DFT results

When an ordered monolayer of the phosphonic acid C4H11O3P (R-PO(OH)2 → RPO3H* + ½ H2, R = butyl) on bare Cu(100) (3.94 molecules per nm², 1 per cell) is calculated with rev-vdW-DF2 (remark: this kind of calculation missed its lab check), the monolayer thickness (from the uncoated surface's top atom to the molecules', not counting H) is 6.7 Å.
When gaseous IrBr(CO)3⁺ (doublet, cation of: bromotricarbonyliridium) is calculated with ωB97X-D3(BJ), the largest C-Ir-C angle is 174 degrees.
When the gas-phase ion-pair formation e⁻ + ZrCl2(NH2)2 → ZrCl2(NH2)⁺ + NH2⁻ + e⁻ is calculated with PBE0-D3(BJ)//ωB97X-D3(BJ) (remark: not checked against measurements), the thermochemical threshold energy at 0 K is 10.69 eV.
When the etch step (*O)2SiF2 + CHF3(g) → (*O)SiF3 + *OCHF2 (CHF3 breaking the Si-O back bond; once the site has reacted with 1 HF) on fluorine-covered α-cristobalite SiO2(101) at 4.9 F atoms/nm² (1.63 nm² surface cell) is calculated with r2SCAN+rVV10 (remark: not checked against measurements), the adsorption energy before reaction (negative if bound) is -0.29 eV, the reaction energy (from the separated reactants to the product) is 0.02 eV and the reaction energy (from the separated reactants to the product, at the best site found) is -0.26 eV.
We ran r2SCAN+rVV10 on the Ir_n cluster (n = 3) adsorbed on a 1T-phase HfS2 monolayer (best structure found, including reacted configurations) (remark: it reacts with the surface, and a lower structure may well be missing) and found that its shortest Ir-Ir distance within the cluster is 2.65 Å, its shortest distance to a surface S atom is 2.28 Å, its net Bader charge on the cluster is -0.53 e, its net Hirshfeld spin moment on the cluster is 0.3 μB and its adhesion energy against the free cluster frozen in this shape (positive if bound) is 11.57 eV.
We ran RPBE + defect scattering theory on off-center H on the Ir site in cubic AlIr (Pm-3m, no. 221) (remark: not checked against measurements; spin-orbit coupling would change it) and found that its residual resistivity in the dilute limit is 7.64 μΩ cm per at.%.
When V_O containing one H in amorphous In_4Ga_1Zn_1O_x (mean over 4 sites with 2 In + 1 Ga + 1 Zn around the site, Fermi level at the conduction band minimum, against ½O2 and ½H2) is calculated with DFT-HSE06 (remark: a learned potential made the glass; not checked against measurements), the formation energy (charge +1) is 3.03 eV.
When Zn-doped antipolar orthorhombic Pbca ZrO2 with 3.12% Zn on the cation sites and 1.56% charge-compensating O vacancies on the O sites (unstressed, disorder represented by a single Zr31ZnO63 quasirandom cell) is calculated with r2SCAN+rVV10, the volume per cation site is 33.64 Å³.